First-principles data

## Sr2CoTaO6 (strontium cobalt tantalum oxide) (P63/mmc)
r2SCAN results
magnetization M: 0.0 μ_B/atom

## MgZnSnO4 (magnesium zinc tin oxide) (P4122), (0 0 1) slab
r2SCAN results
specific surface energy: 1.3 J m⁻²

## Ca7HgO8 (calcium mercury oxide) (Fm-3m)
r2SCAN results
mean atomic volume: 14 Å³ per atom

## Tl4Sr3O5 (thallium strontium oxide) (C2/m)
the study of doping limits (r2SCAN+rVV10, against HSE06's band edges) results
n-type Fermi-level pinning position below the conduction band edge: 0.72 eV

## Sr4GeO3 (Cmcm)
r2SCAN results
compression modulus: 66 GPa

## Na2BiNbO6 (sodium bismuth niobium oxide) (R3)
r2SCAN results
calculated density: 5.94 g cm⁻³
cohesive energy E_c: 4.76 eV per atom

## Li2Y14SnSi15 (Pmm2)
r2SCAN results
calculated density: 4.31 g cm⁻³
decomposition energy ΔE_d (compound minus competing phases): 28 meV/atom
cohesive energy E_c: 5.00 eV per atom
DOS at E_F: 0.46 per eV per atom

## CaAl2O4 (calcium aluminum oxide) (P21/m)
r2SCAN results
calculated VBM–CBM gap: 5.7 eV